{"formula": "Ca2GeO8SiSr2", "sg": "C2", "xc": "rigid-ion Morse (force field)", "VRH shear modulus G [GPa]": 31.15, "VRH-averaged elastic modulus E [GPa]": 82.81, "maximum zone-centre vibrational frequency of the computational cell [cm^-1]": 897.8, "enthalpy of mixing ΔH_mix from the F222 end members Sr4SiGeO8 and Ca4SiGeO8 [meV atom⁻¹]": -5.113, "ν (Hill average)": 0.329, "longitudinal acoustic velocity (polycrystalline average) [km/s]": 5.612}
{"formula": "ordered Ge0.5Si0.5O2", "sg": "Cmmm", "case": "at 4 GPa", "xc": "HSEsol", "calculated E_gap [eV]": 5.39}